{"compound": "NbMn6Al6Si8", "space_group": "I4mm", "method": "r²SCAN", "remark": "the magnetic order is undecided", "largest atomic moment [μB]": 1.16, "magnetisation [T]": 0.05, "size of the spin polarisation at Fermi level [%]": 1, "lead of parallel spins over the best other order [meV per magnetic atom]": -2}